crystal; method; remark; result
elementary step Ru(CH2C(CH)CH2)(ads) → Ru(ads) + CH2C(CH)CH2(ads) on the Ru(10-15) surface; harmonic transition-state theory on r2SCAN+rVV10//rev-vdW-DF2; "the same calculation in rev-vdW-DF2 missed its lab check on barriers; the barrier may be too low, as DFT didn't follow the whole path"; "lg(k_fwd/s⁻¹) at 200 °C 7.2; lg(k_fwd/s⁻¹) at 300 °C 8.2; lg(k_fwd/s⁻¹) at 400 °C 8.9; log10(k_rev/s⁻¹) at 300 °C, per site at unit coverages 5.7"
reaction MoCp(CO)2(NO)* + O* → Mo(CO)2(NO)* + cyclo[CH(O)CHCHCHCH]* on Mo(111); harmonic transition-state theory on rev-vdW-DF2; "this method missed its lab check on barriers; only an estimate, as no saddle converged"; "log10 of the forward reaction rate per site in s⁻¹ at unit coverages and 200 °C -11.7; log10 of the forward reaction rate per site in s⁻¹ at unit coverages and 300 °C -7.6; log10 of the forward reaction rate per site in s⁻¹ at unit coverages and 400 °C -4.7; log10(k_rev/s⁻¹) at 300 °C, per site at unit coverages 3.1"